Computed values

When Zn2SSe (P-4m2) (+2.4% uniaxial strain along [001]) is calculated with PBEsol+U, the elastic strain energy is 1.721 meV atom⁻¹ and the uniaxial stress σ (positive in tension) is 1.414 GPa. We ran DFT (LDA) on calcium nitride bromide (Ca2NBr) (R-3m) (under biaxial strain of +0.75% in the (0001) plane) and found that its elastic strain energy is 1.058 meV atom⁻¹ and its avg. in-plane stress (+ = tension) is 1.165 GPa. We ran SCAN on InGaSe2 (P4/mmm) (under biaxial strain of +3% in the (001) plane) (remark: doubtful) and found that its elastic strain energy is 9.010 meV atom⁻¹. We ran SevenNet-0 (machine-learned potential) on Sn2PbSi5 (Pm) (+3.6% biaxial strain in the (001) plane) and found that its elastic strain energy is 12.56 meV atom⁻¹ and its avg. in-plane stress (+ = tension) is 1.905 GPa. When Zr6TiGeO16 (C2) (-2.4% biaxial strain in the (001) plane) is calculated with rigid-ion Morse (force field), the elastic strain energy is 18.79 meV atom⁻¹ and the avg. in-plane stress (+ = tension) is -10.86 GPa. We ran DFT (PBEsol) on copper(I) sulfide (Cu2S) (Pn-3m) (under biaxial strain of -1.5% in the (001) plane) and found that its elastic strain energy is 0.182 meV atom⁻¹ and its avg. in-plane stress (+ = tension) is -0.075 GPa. When Au3Cu3Sn2 (Amm2) (+4.5% uniaxial deformation along [100], cell otherwise fixed) is calculated with PET-OMat-S (machine-learned potential), the elastic strain energy is 12.92 meV atom⁻¹ and the uniaxial stress σ (positive in tension) is 4.897 GPa. We ran EAM (force field) on Ti3W9Al4 (C2) (under biaxial strain of +1.6% in the (001) plane) and found that its elastic strain energy is 12.18 meV atom⁻¹ and its avg. in-plane stress (+ = tension) is 7.005 GPa.